{"formula": "CH3CH2OH* → CH3CHOH* + H* on Mo(110) precovered with 1.7 C6H6/nm²", "case": "cell cross-section 1.75 nm^2", "xc": "harmonic transition-state theory on r2SCAN+rVV10//rev-vdW-DF2", "remark": "the same calculation in rev-vdW-DF2 missed its lab check on clean surfaces' barriers; any barrier to entering the layer is left out", "log10(reaction probability per collision from the gas) at 300 °C, site blocking by the layer ignored": -1.2}
{"formula": "reaction Rh(EtCp)(cod)* → Rh(EtCp)* + cod* on Rh(111) precovered with 7.6 O per nm²", "case": "1.57 nm² cell, cod: 1,5-cyclooctadiene", "xc": "harmonic transition-state theory on r2SCAN+rVV10//rev-vdW-DF2", "remark": "the same calculation in rev-vdW-DF2 missed its lab check on clean surfaces' barriers; the layer has a lower arrangement that the search missed; the search may have missed a lower arrangement of the layer; the path may rise further; only an estimate, as no saddle converged; the slab's lower magnetic state isn't used; may be too fast, as any rise to the separated fragments isn't counted", "log10(reaction probability per collision from the gas) at 300 °C, site blocking by the layer ignored": -2.6}
{"formula": "the reaction Ru(cymene)(chd)* → Ru(cyclo[CH2CHCHCHCHCH])(cymene)* + H* on Ru(10-15) precovered with 5.9 CO per nm²", "case": "1.69 nm² cell, chd: 1,3-cyclohexadiene, cymene: p-cymene", "xc": "harmonic transition-state theory on rev-vdW-DF2", "remark": "this method missed its lab check on clean surfaces' barriers; the barrier may be too high, as the path starts above the reactants' lowest state; any barrier to entering the layer is left out; may be too fast, as any rise to the separated fragments isn't counted", "log10(reaction probability per collision from the gas) at 300 °C, site blocking by the layer ignored": 0.0}
{"formula": "the reaction N2H4* → 2 NH2* on Ir(111) precovered with 1.9 hfac per nm²", "case": "1.61 nm² cell, hfac: hexafluoroacetylacetonate", "xc": "harmonic transition-state theory on rev-vdW-DF2", "remark": "this method missed its lab check on clean surfaces' barriers; the barrier may be too low, as DFT didn't follow the whole path; any barrier to entering the layer is left out", "log10(reaction probability per collision from the gas) at 300 °C, site blocking by the layer ignored": 0.0}